Calculated properties

Compound; Case; Theory; Remark; Result
thermal ALD of Rh on Rh(111) from Rh(C2H4)2(acac), then chd; doses: 10 Pa for 2 s then 100 Pa for 10 s, with 5 s purges, acac: acetylacetonate, chd: 1,3-cyclohexadiene; a mean-field microkinetic model on RPBE//rev-vdW-DF2 (worse than guessing on published processes); "this model missed its lab check; the model has no sink for the precursor's carbon, so any that stays limits growth; no growth of Rh; that may be false, as this functional puts deposition too far uphill"; "net Rh growth per cycle (100 °C) 0.00 atoms/nm²; net Rh growth per cycle (200 °C) 0.00 atoms/nm²; net Rh growth per cycle (300 °C) 0.00 atoms/nm²; net Rh growth per cycle (400 °C) 0.00 atoms/nm²"
Gd,Nb-codoped polar orthorhombic HfO₂ (Pca2₁) with 6.25% Gd and 6.25% Nb on the cation sites; σ = 0, single SQS configuration, Hf₂₈Gd₂Nb₂O₆₄; DFT (r2SCAN); -; "mean static permittivity (at fixed strain) 23.2; static permittivity along the long axis a (at fixed strain) 20.3; static permittivity along b (at fixed strain) 25.6; static permittivity along the polar axis c (at fixed strain) 23.8"
otherwise H-covered 4H-SiC(000-1); reaction SiCl2(g) + CH3* → CH2(SiHCl2)* (insertion in a surface bond) at a surface C atom, a neighbouring C bears H, 0.98 nm² cell; ωB97M-V//r²SCAN+rVV10; not checked against measurements; "adsorption energy before reaction (negative if bound) -0.31 eV; reaction energy (from the separated reactants to the product) -1.49 eV"
gas-phase reaction B(vinyl)3 → BH(vinyl)2 + C2H2; -; ωB97M-V//PBE0-D3(BJ); not checked against measurements; "reaction enthalpy at 298 K 188.6 kJ/mol; Gibbs energy of reaction at 298 K and 1 bar 145 kJ/mol; Gibbs energy of reaction at 500 K and 1 bar 112 kJ/mol; Gibbs energy of reaction at 700 K and 1 bar 80 kJ/mol"
a-In–Ga–Zn–O with cation ratio In:Ga:Zn = 4:2:3; "Ga atom (bonded to 4 O; 2.98 Å from the defect) at interstitial H (charge -1; as a hydroxyl; nearest metals Ga at 2.4 Å, Zn at 2.6 Å, Zn at 2.8 Å, In at 2.9 Å and Ga at 3.0 Å)"; DFT (r2SCAN); "such values missed their lab check; a learned potential made the glass; metals trap two of the electrons, and in HSE06 such forms are almost never as stable as charge +1"; "quadrupole coupling C_Q of ⁷¹Ga -9.1 MHz; field-gradient asymmetry η 0.70"
bromellite (beryllium oxide); Sb-on-Be substitution, in the q = +1 charge state; DFT (r2SCAN); -; "distance from Sb to O (the 3 nearest O) 2.03 Å; stretching force constant between Sb and O (the 3 nearest O) 13.9 eV/Å²; distance from Sb to O (the 4th nearest O) 2.11 Å; stretching force constant between Sb and O (the 4th nearest O) 8.5 eV/Å²"
the gas-phase dissociative ionization e⁻ + RuCpH → RuCp⁺ + H + 2 e⁻; -; CCSD(T)//ωB97X-D3(BJ); "not checked against measurements; some of this molecule's thresholds have a large triples correction"; thermochemical threshold energy at 0 K 8.95 eV
bare Mo(110) facet; "reaction WCl4* → WCl3* + Cl* (further dissociation; following WCl5 → WCl4* + Cl*; the grafted W is bonded to four Mo of the surface), surface cell area 1.12 nm²"; rev-vdW-DF2//r²SCAN+rVV10; "not checked against measurements; other bonds change too"; reaction energy -0.43 eV
SiH₂N(C(CH₃)(NCH₃))(CH₃)* → Me-amd* + SiH₂* on the Cu(111) surface; Me-amd: N,N'-dimethylacetamidinate; rev-vdW-DF2; this method missed its lab check; activation barrier from the adsorbed reactant 0.75 eV
gas-phase dipolar dissociation e⁻ + RuI(CO)₂ → RuI(CO)⁻ + CO⁺ + e⁻; -; PBE0-D3(BJ)//ωB97X-D3(BJ); not checked against measurements; thermochemical threshold energy at 0 K 13.65 eV
C at an interstitial site of the Σ5 (210)[001] symmetrical tilt boundary in CsCl-structured NiAl; solute concentration at the boundary of 1 atom/0.73 nm²; RPBE; not checked against measurements; segregation energy from an interstitial site in bulk NiAl (negative if bound) (most stable site) -1.57 eV
a-In–Ga–Zn–O with cation ratio In:Ga:Zn = 1:1:4; "In atom (bonded to 6 O; 2.67 Å from the defect) at an O vacancy (charge +2; the missing O was bonded to 1 In, 1 Ga and 2 Zn; nearest metals Zn at 1.7 Å, Zn at 2.1 Å, Ga at 2.3 Å, In at 2.7 Å and Zn at 3.1 Å)"; HSE06 on r²SCAN geometries; "such values missed their lab check, which had only other elements; a learned potential made the glass"; quadrupole coupling C_Q of ¹¹⁵In 256 MHz
α-cristobalite SiO2(101) with 4.9 Si-H per nm²; "reaction BuSH → SBu* + H* (by S-H scission, opening one of the surface's Si-O bonds; BuSH = butanethiol), 1.63 nm² cell"; optB88-vdW//r²SCAN+rVV10; r2SCAN+rVV10 missed its lab check on barriers; "activation barrier (from the adsorbed state) 1.75 eV; transition-state energy (relative to the separated reactants) 1.19 eV"
C₂H₄ on (010)-oriented ScSi with a mixed Sc/Si terminating layer (crystal axes chosen so that c < a < b); -; detailed balance with unit sticking on r²SCAN+rVV10//rev-vdW-DF2; the same calculation in rev-vdW-DF2 missed its lab check on binding energies; "log10 of the desorption rate constant in s⁻¹ (200 °C) 5.3; log10 of the desorption rate constant in s⁻¹ (300 °C) 7.2; log10 of the desorption rate constant in s⁻¹ (400 °C) 8.4"
clean (100) surface of MnO; reaction Mn* + 2 Hacac(g) → Mn vacancy holding 2 H + Mn(acac)2(g) at a top Mn atom (originally bonded to 5 O), surface unit cell of 1.35 nm²; rev-vdW-DF2//r²SCAN+rVV10; r2SCAN+rVV10 missed its lab check on which materials etch; overall reaction energy per atom removed -0.42 eV
a-In–Ga–Zn–O with cation ratio In:Ga:Zn = 2:1:2; "In atom (neighbours O at 2.12, 2.16, 2.18, 2.19, 2.20 and 2.24 Å; nearest metal In at 3.14 Å; 5.31 Å from the defect) at an O vacancy (charge +1; the missing O was bonded to 1 In and 3 Zn; nearest metals In at 2.2 Å, Zn at 2.2 Å, Zn at 2.3 Å, Zn at 2.5 Å and Zn at 3.7 Å)"; DFT (r2SCAN); "a learned potential made the glass; it may ionize in a larger cell; this form is never the stable one in HSE06"; "net s spin on the atom (in its PAW sphere) 0.003 electrons; net p spin on the atom (in its PAW sphere) 0.000 electrons; net d spin on the atom (in its PAW sphere) 0.000 electrons"